Calculated properties

Formula; Symmetry; Case; Functional; Result
orthorhombic K₂CuSb; No. 63; -; DFT (r2SCAN); longest distance from Sb to its first shell of neighbours 2.501 Å
orthorhombic ordered In₀.₅Al₀.₅P₀.₅Sb₀.₅; No. 25; -; DFT-PBE; longest distance from Sb to its first shell of neighbours 2.789 Å
monoclinic OsCoSb₄; No. 10; -1% biaxial strain parallel to (001); DFT (LDA); "longest distance from Sb to its first shell of neighbours 2.881 Å; strain normal to the (001) plane 0.448 %"
GaAlPSb; Pmm2; -; DFT-PBEsol; longest distance from Sb to its first shell of neighbours 2.616 Å
InGaAsSb; Pmm2; +1.2% uniaxial strain along [100]; DFT-PBE; "longest distance from Sb to its first shell of neighbours 2.826 Å; mean transverse strain -0.285 %"
orthorhombic Au₂PbPSb; No. 38; ε_[010] = +2.4%, uniaxial; DFT-PBEsol; "longest distance from Sb to its first shell of neighbours 2.568 Å; mean transverse strain -0.309 %"
monoclinic In₃PAsSb; No. 8; +1.2% biaxial strain parallel to (100); DFT-PBEsol; "longest distance from Sb to its first shell of neighbours 2.812 Å; strain normal to the (100) plane -0.814 %"
orthorhombic Ni₆In₂BiSb; No. 25; -; DFT (r2SCAN); longest distance from Sb to its first shell of neighbours 2.726 Å
monoclinic ordered Sb₂S₁.₅Te₁.₅; No. 12; +1% biaxial strain parallel to (001); PBE+D3(BJ); "longest distance from Sb to its first shell of neighbours 3.060 Å; strain normal to the (001) plane -0.737 %"
VSbO5; Amm2; +4.5% shear strain between [001] and [010]; DFT (LDA); longest distance from Sb to its first shell of neighbours 2.044 Å
monoclinic GeBiSbTe₄; No. 12; -0.8% biaxial strain parallel to (001); DFT-PBEsol; "longest distance from Sb to its first shell of neighbours 3.232 Å; strain normal to the (001) plane 0.882 %"
monoclinic InGa₃Al₂Sb₆; No. 8; ε_[010] = -0.8%, uniaxial; DFT-PBEsol; "longest distance from Sb to its first shell of neighbours 2.789 Å; mean transverse strain 0.201 %"
orthorhombic lanthanum diantimonide; No. 64; +2.4% biaxial strain parallel to (001); DFT-PBEsol; "longest distance from Sb to its first shell of neighbours 3.434 Å; strain normal to the (001) plane -2.852 %"
Bi5SbSe4Te5; Cm; -2.4% biaxial strain in the (001) plane; PBE+D3(BJ); "longest distance from Sb to its first shell of neighbours 3.153 Å; strain normal to the (001) plane 2.684 %"
monoclinic SbFeO₂F₂; No. 15; external pressure of 4 GPa; DFT (r2SCAN); "longest distance from Sb to its first shell of neighbours 2.168 Å; change in volume -5.240 %"
orthorhombic In₄SbBi₃; No. 51; -; DFT-PBE; longest distance from Sb to its first shell of neighbours 3.077 Å
monoclinic GST; No. 8; +1% biaxial strain parallel to (001); DFT-PBE; "longest distance from Sb to its first shell of neighbours 3.342 Å; strain normal to the (001) plane -0.320 %"
orthorhombic AuSn₈Sb; No. 21; external pressure of 2 GPa; DFT (r2SCAN); "longest distance from Sb to its first shell of neighbours 3.168 Å; change in volume -3.566 %"
monoclinic ordered Sb₂Se₁.₅Te₁.₅; No. 6; ε_[100] = -3%, uniaxial; PBE+D3(BJ); "longest distance from Sb to its first shell of neighbours 3.575 Å; mean transverse strain 1.350 %"
orthorhombic indium antimonide; No. 59; ε_[100] = -1.5%, uniaxial; DFT-PBE; longest distance from Sb to its first shell of neighbours 3.311 Å
monoclinic Ga₇P₄Sb₃; No. 8; -1.5% biaxial strain parallel to (001); DFT-PBE; "longest distance from Sb to its first shell of neighbours 2.659 Å; strain normal to the (001) plane 1.019 %"
Ga2Al2SbAs3; Amm2; -; DFT-PBEsol; longest distance from Sb to its first shell of neighbours 2.592 Å
monoclinic BiSbSTe₂; No. 6; +1.5% biaxial strain parallel to (001); DFT-PBEsol; "longest distance from Sb to its first shell of neighbours 2.756 Å; strain normal to the (001) plane -1.950 %"
InGa2AsSb2; Cm; +1.6% uniaxial strain along [100]; DFT-PBEsol; "longest distance from Sb to its first shell of neighbours 2.832 Å; mean transverse strain -0.355 %"
costibite cobalt antimony sulfide; No. 31; -1% biaxial strain parallel to (100); DFT-PBEsol; "longest distance from Sb to its first shell of neighbours 2.537 Å; strain normal to the (100) plane 0.775 %"
In2GaSb3; Imm2; -; DFT-PBEsol; longest distance from Sb to its first shell of neighbours 2.812 Å
In4Al2P5Sb; Pm; -4.5% uniaxial strain along [001]; DFT-PBEsol; "longest distance from Sb to its first shell of neighbours 2.726 Å; mean transverse strain 1.117 %"
orthorhombic antimony sulfoiodide; No. 62; -; PBE+D3(BJ); longest distance from Sb to its first shell of neighbours 2.686 Å
dyscrasite (Ag₃Sb); No. 25; ε_[100] = -1.6%, uniaxial; DFT (r2SCAN); "longest distance from Sb to its first shell of neighbours 3.138 Å; mean transverse strain 0.616 %"
monoclinic Bi₂Sb₄Se₂Te₇; No. 12; ε_[010] = +1.6%, uniaxial; PBE+D3(BJ); "longest distance from Sb to its first shell of neighbours 3.102 Å; mean transverse strain -0.542 %"
monoclinic ordered In₀.₅Al₀.₅Sb; No. 8; ε_[001] = -1%, uniaxial; DFT-PBEsol; "longest distance from Sb to its first shell of neighbours 2.824 Å; mean transverse strain 0.315 %"
monoclinic ordered In₀.₅Ga₀.₅P₀.₅Sb₀.₅; No. 8; ε_[001] = -0.8%, uniaxial; DFT-PBEsol; "longest distance from Sb to its first shell of neighbours 2.867 Å; mean transverse strain 0.272 %"